formula & space group & system & theory & remark & result \\
\hline
BaIn(BO3)F2 & P63/m, No. 176 & at a temperature of 300 K & r²SCAN & - & cubic forces at classical thermal displacements percent of harmonic 17; four phonon percent of heat carrying phonons scattering 16; tunnelling percent of conductivity 23 \\
Cu2MgSiTe4 & I-42m, No. 121 & hole transport & r2SCAN+SOC & The undoped crystal's own electrons and holes change the coefficient by 10 μV/K or more up to 10¹⁸ per cm³ at 900 K, and the second set's often at heavier doping and lower temperature too. Those values hang on the gap, and on giving electrons and holes the same relaxation time. r2SCAN usually makes a gap too narrow. HSE06 gives these bands a gap of 1.37 eV & Seebeck coefficient at 600 K (doping 1e+18 per cm³) 562 μV/K; Seebeck coefficient at 600 K (doping 1e+19 per cm³) 366 μV/K; Seebeck coefficient at 600 K (doping 1e+20 per cm³) 185 μV/K; Seebeck coefficient at 600 K (doping 1e+21 per cm³) 78 μV/K \\